DFT results

When Ni5Pt4 (I4/mmm) is calculated with r2SCAN, the formation enthalpy is -0.07 eV atom⁻¹.
When SnSr<sub>2</sub>As<sub>2</sub> (P4/mbm) is calculated with r²SCAN+rVV10, the formation enthalpy is -0.95 eV atom⁻¹.
When Ta<sub>3</sub>NpK<sub>2</sub>O<sub>12</sub> (R-3m) is calculated with r2SCAN, the formation enthalpy is -2.84 eV atom⁻¹.
When Mn<sub>2</sub>MgNaO<sub>4</sub> (P-1) is calculated with r²SCAN+U, the formation enthalpy is -2.25 eV atom⁻¹.
We ran r2SCAN on Re<sub>2</sub>CuNaO<sub>8</sub> (C2/m) and found that its formation enthalpy is -1.63 eV atom⁻¹.
We ran r2SCAN on ZnRuNiSc (F-43m) and found that its formation enthalpy is -0.32 eV atom⁻¹.
When InAuPtMg (P4mm) is calculated with r2SCAN, the formation enthalpy is -0.54 eV atom⁻¹.
When VRaSi<sub>2</sub>O<sub>7</sub> (I4/mmm) is calculated with r²SCAN+U, the formation enthalpy is -3.06 eV atom⁻¹.
We ran r2SCAN on TiTaNbRh (P4mm) and found that its formation enthalpy is -0.37 eV atom⁻¹.
We ran r2SCAN on WCuBa<sub>2</sub>O<sub>6</sub> (I4/mmm) and found that its formation enthalpy is -2.50 eV atom⁻¹.
When LiVOsSi (F-43m) is calculated with r2SCAN, the formation enthalpy is -0.52 eV atom⁻¹.
When Ag<sub>6</sub>Pd<sub>6</sub>Ba (Immm) is calculated with r2SCAN, the formation enthalpy is -0.20 eV atom⁻¹.
When ZnIr<sub>3</sub>Hf<sub>4</sub> (I4/mmm) is calculated with r2SCAN, the formation enthalpy is -0.81 eV atom⁻¹.
When PtBaLi<sub>2</sub>Cl<sub>8</sub> (P-1) is calculated with r²SCAN+rVV10, the formation enthalpy is -1.71 eV atom⁻¹.
When AuCrTi<sub>2</sub> (P4/mmm) is calculated with r2SCAN, the formation enthalpy is -0.22 eV atom⁻¹.
We ran r2SCAN on Co2IrGa3 (P4/mmm) and found that its formation enthalpy is -0.27 eV atom⁻¹.
We ran r²SCAN+rVV10 on CdLiSI (R3m) and found that its formation enthalpy is -1.03 eV atom⁻¹.
When Pt<sub>3</sub>Sr<sub>5</sub>Ba (P2/m) is calculated with r2SCAN, the formation enthalpy is -0.70 eV atom⁻¹.
When Pt<sub>3</sub>Pd<sub>4</sub>Cr<sub>2</sub> (C2/m) is calculated with r2SCAN, the formation enthalpy is -0.20 eV atom⁻¹.
We ran r²SCAN+U on kukharenkoite-(Ce) (Ba<sub>2</sub>CeC<sub>3</sub>O<sub>9</sub>F) and found that its formation enthalpy is -2.72 eV atom⁻¹.
We ran r2SCAN on Al<sub>3</sub>Pt<sub>2</sub>Y (C2/m) and found that its formation enthalpy is -1.11 eV atom⁻¹.
When GaAu<sub>2</sub>Mg<sub>3</sub> (Immm) is calculated with r2SCAN, the formation enthalpy is -0.43 eV atom⁻¹.
We ran r2SCAN on GaIn<sub>2</sub>Sc<sub>9</sub> (P4/mmm) and found that its formation enthalpy is -0.36 eV atom⁻¹.
We ran r2SCAN on Sc2Mg2Ni (I4/mmm) and found that its formation enthalpy is -0.22 eV atom⁻¹.